DFT results

## calcium lanthanum palladium oxide CaLa2PdO6 (space group No. 14)
r2SCAN results
bulk-to-shear modulus ratio: 2.42
v_l: 6.00 km/s
v_t: 3.10 km/s
Debye velocity: 3.47 km/s
T_Debye: 432 K
minimum lattice thermal conductivity κ_min: 1.2 W/mK

## Sr-Mg compound SrMg3 (space group No. 225)
r2SCAN results
average atomic basin volume of strontium from Bader analysis: 22.6 Å^3
average atomic basin volume of magnesium from Bader analysis: 30.2 Å^3